Computed values

MgRh₆Ge₃P in P-6m2, metal: Mg | r²SCAN | reductive stability limit versus magnesium metal: 0.38 V | first-step Mg uptake capacity: 33 mAh/g | oxidative decomposition voltage relative to magnesium metal: 0.56 V | Mg capacity of the first oxidation step: 60 mAh/g